First-principles data

Sb3GaSeS3Te2 (Cm, monoclinic); rVV10; atomic volume 28.0 Å3/atom